| Compound | Case | Theory | Remark | Result |
|---|---|---|---|---|
| V_O+2H near the interface of a-HfO<sub>2</sub> on a-SiO<sub>2</sub> (model 2) | 0.3 Å into the amorphous HfO2 from interface 1 | r2SCAN meta-GGA | one site in one model; a metastable level in HSE06; includes a wider rearrangement of the stack; its depth differs with its charge; the same calculation in HSE06 missed its lab check | transition level above valence band of amorphous HfO2 (+2/+1) 3.71 eV |
| oxygen-vacancy–hydrogen complex near the interface of an amorphous HfO<sub>2</sub> film on amorphous Al<sub>2</sub>O<sub>3</sub> | 0.9 Å into the amorphous Al2O3 from interface 1 | TASK | one site in one model; includes a wider rearrangement of the stack; the same calculation in HSE06 missed its lab check | transition level above valence band of amorphous HfO2 (+1/-1) 4.34 eV |